Computed values

We ran BEEF-vdW on NbRu3Al2 [Cmmm, no. 65] and found that its volume per atom is 14.5 Å3/atom.
When TaNbAu10 [C2/m, no. 12] is calculated with r2SCAN, the mean nearest-neighbour (NN) distance of niobium for a coordination number of 12 is 2.910 Å and the mean nearest-neighbour (NN) distance of tantalum for a coordination number of 12 is 2.901 Å.
We ran SCAN+rVV10 on CsK2As [Fm-3m] and found that its formation energy from the elements is -0.44 eV per atom.
We ran r2SCAN on Co5Ti [Amm2, no. 38] (remark: doubtful) and found that its density of electronic states g(E) within roughly 0.4 eV on either side of the Fermi level is 0.991 states/eV per atom, its spin polarisation in the vicinity of the Fermi level is -57.93 %, its highest phonon frequency at q = 0 for the cell used in the calculation is 284.3 1/cm and its maximum spin magnetic moment on a single atom is 1.553 Bohr magnetons.
We ran rVV10 on HfTi2S2Se4 [P3m1, no. 156] (remark: without LO-TO splitting) and found that its top zone-centre optical mode is 321 1/cm.
We ran HSE06 on Ta2NbPt3Al6 [Cmmm, no. 65] (remark: doubtful: the cell and its end members may not have kept one structure) and found that its enthalpy of mixing ΔH_mix from the P4/mmm end members NbPtAl2 and TaPtAl2 is 0.676 meV/atom.
We ran r2SCAN+rVV10 on θ-MnN [I4/mmm, no. 139] (uniaxially strained by -1.5% along [110]) and found that its volume per atom is 9.0 Å3/atom.
When Mg3NF3 [Pm-3m] is calculated with PBEsol, the polycrystalline Poisson's ratio ν (Hill average) is 0.199, the vL (polycrystal) is 8.503 km/s, the transverse elastic wave velocity in the polycrystal is 5.214 km/s and the Debye temperature from elastic constants is 778.5 K.
We ran r2SCAN+rVV10 on La2CuAl7 [P4mm, no. 99] and found that its volume per atom is 20.2 Å3/atom.
We ran HSE06 on InBiO4 [Cmmm] and found that its theoretical minimum vertical band gap is 0.669 eV.
When MgSiP2O8 [C2/m, no. 12] is calculated with WC (remark: doubtful: it includes the strain energy of another functional's geometry), the formation energy from the elements is -2.43 eV per atom.
We ran r2SCAN on Ca2GaIO6 [R3] and found that its volume per atom is 14.8 Å3/atom.
We ran HSE06 on Cu2Ga2SO3 [Cm, no. 8] (fixed Cu2In2SO3 cell) and found that its theoretical minimum vertical band gap is 1.817 eV.
When HfTi3S3Se5 [P3m1, no. 156] is calculated with r2SCAN+D3(BJ), the density of electronic states g(E) within roughly 0.4 eV on either side of the Fermi level is 0.238 states/eV per atom, the G_VRH is 26.78 GPa, the isotropic Young's modulus in the Voigt–Reuss–Hill (VRH) scheme is 65.14 GPa, the elastic constant C11 is 132.1 GPa, the elastic constant C12 is 27.94 GPa and the elastic constant C13 is 10.06 GPa.
We ran r2SCAN on PbLaAgSeTe2 [Cmcm, no. 63] and found that its softest optical mode frequency at q = 0 (negative if unstable) is -31.62 1/cm, its average electronic part of the relative permittivity is 11.76 and its long-wavelength refractive index n∞ averaged over polarisation directions is 3.430.
We ran PBEsol on MoAs [P-6m2, no. 187] (uniaxially strained by -3% along [0001]) and found that its volume per atom is 15.7 Å3/atom.